Computed values

Ra₂YOsO₆ (I4/mmm), neutral yttrium antisite on the osmium site, supercell size: 40 atoms, reference: pure elements by GAM (remark: not the ground state; doubtful: it includes the strain energy of another functional's geometry) -> defect formation energy -3.14 eV
Ba₂Zr₃O₈ (C2/m), neutral barium vacancy defect, simulation box of 26 atoms by DD-r2SCANH -> computed gap between the highest occupied and lowest unoccupied levels 3.276 eV, total magnetization of the cell 2 Bohr magnetons, largest on-site spin moment 0.875 Bohr magnetons
Ca8Y (I4/mmm), (001) surface, 10.9 Å film by r2SCAN+SOC (remark: doubtful: it includes the strain energy of another functional's geometry) -> surface energy γ 0.53 J m-2
HfTaS₂Se₂ (C2/m) by HISS -> computed band gap 0.00 eV
OsCl₄ (Cmmm), bismuth substituting for osmium, site fraction 1/6 by LDA -> computed gap between the highest occupied and lowest unoccupied levels 0.000 eV
Co4Al3Ge (Pmmm), neutral Co vacancy (next to 6 Al, 6 Co and 2 Ge), 32-atom cell by LDA -> electronic density of states near the Fermi level (within about 0.4 eV) 0.576 states/eV per atom, spin polarization near the Fermi level 5.65 %, total magnetization of the cell 1.843 Bohr magnetons, largest on-site spin moment 0.293 Bohr magnetons
Ti₃Si₂Ge₄ (C2) by HSE06 -> electronic density of states near the Fermi level (within about 0.4 eV) 0.329 states/eV per atom, mixing energy relative to TiSi₂ and TiGe₂ in the P6222 structure 18.51 meV per atom
KZnSb (P-6m2), (11-20) surface, 6.7 Å film by r²SCAN -> CBM depth below vacuum 2.86 eV
Hg₃SSeTe (Imm2), phosphorus substituting for sulfur, site fraction 1/5 by HSE06 (remark: doubtful) -> total magnetization of the cell 0.250 Bohr magnetons, largest on-site spin moment 0.043 Bohr magnetons
ordered InP₀.₂₅As₀.₇₅ (Cm) by r²SCAN -> cell volume per atom 27.8 Å³/atom
rhombohedral CrCl3 (R-3), Cd substituting for Cr, 1 in 8 by rev-vdW-DF2 -> total magnetization of the cell 20 Bohr magnetons, largest on-site spin moment 2.817 Bohr magnetons
TlSe-type InGaTe2 (I4/mcm), (100) surface, 16.5 Å film by LDA (remark: doubtful: the gap is so narrow that the bands may be crossed or inverted) -> computed band gap 0.12 eV
Ti₃Ru(110) surface (Fm3̄m), 6.6-Å-thick slab by BEEF-vdW -> surface energy γ 1.98 J m-2
NbSn₃S₈ (P3m1), iodine substituting for sulfur (site 3 of 8), site fraction 1/24 by BEEF-vdW -> electronic density of states near the Fermi level (within about 0.4 eV) 0.325 states/eV per atom
HfRhPtZn (I4̄m2), gallium substituting for platinum, site fraction 1/8 by r²SCAN -> electronic density of states near the Fermi level (within about 0.4 eV) 0.349 states/eV per atom
Cd2GeSe4 (Fmm2) by r²SCAN -> lattice parameter along the a axis 8.728 Å, b 8.728 Å, lattice parameter c 10.58 Å, crystal density 5.055 g/cm³, mean nearest-neighbor separation 2.452 Å, average distance between Ge and its 4 nearest neighbours 2.368 Å
LaB₃O₆ (C2/c) by DD-r2SCANH -> computed maximum bandgap in the neighbourhood of the Fermi energy 9.282 eV, computed gap between the highest occupied and lowest unoccupied levels 9.282 eV
hexagonal WC, gold substituting for tungsten, site fraction 1/18 by r2SCAN+D3(BJ)-ATM+SOC (remark: doubtful: it includes the strain energy of another functional's geometry) -> energy of substitution 5.85 eV
Sc3TiIr4 (P4/mmm) by PBEsol -> lowest optical-branch frequency at the BZ center (negative for an imaginary mode) 62.07 cm⁻¹
Al₄SeS₃Cl₄ (P3m1) by HSE06+D3 -> computed band gap 4.89 eV
KCoCl₃, (101̄0) slab, thickness ≈ 12 Å, indices referred to the ordered cell, Cs substituted for the outermost K by SOGGA -> magnetization M 0.60 μB/atom
CaBi₂O₆(112̄0) surface (P3̄1m), 5.5-Å-thick slab by HISS -> computed band gap 3.19 eV
L12-ordered CrPt₃, hafnium substituting for platinum, site fraction 1/24 by HSE06 -> electronic density of states near the Fermi level (within about 0.4 eV) 0.547 states/eV per atom, spin polarization near the Fermi level 18.50 %, largest on-site spin moment 3.482 Bohr magnetons
BaZrWN4 (P21/m), (110) surface, 8.0 Å film by PBEsol (remark: doubtful: the cells may differ in a second way, such as a distortion that only some of them made, so their differences needn't come from the stated change) -> ionization energy 3.75 eV
Y4SiPTe2 (P2/m), neutral Te vacancy (site 1 of 2), 32-atom cell, from the pure elements by PBEsol -> defect formation energy 3.78 eV
La₂AlSi (Amm2), neutral lanthanum vacancy defect (next to 3 Al and 4 Si), supercell size: 48 atoms, reference: pure elements by PBEsol -> defect formation energy 3.14 eV
Ga₇PAs₂Sb₄ (Imm2) by r²SCAN -> lattice parameter along the a axis 4.180 Å, b 4.183 Å, lattice parameter c 41.18 Å
MoPd₇(100) surface (I4/mmm), 7.8-Å-thick slab by HSE06 -> work function 4.85 eV
AsNbO4 (P-1), Si substituting for As, 1 in 6 by r2SCAN+rVV10 -> energy of substitution -1.63 eV
FeCo2Ga (Fm-3m), Cd substituting for Co, 1 in 16 by PBEsol+DMFT -> largest long-lived d-shell local moment in the paramagnetic state 2.582 Bohr magnetons, largest instantaneous d-shell moment m_inst 2.784 Bohr magnetons
CaMgGa₂Al, (100) slab, ~11 Å thick by HSE06 -> computed band gap 0.00 eV
NiAu₂Zn, (110) slab, ~8 Å thick by HSE06 -> computed band gap 0.00 eV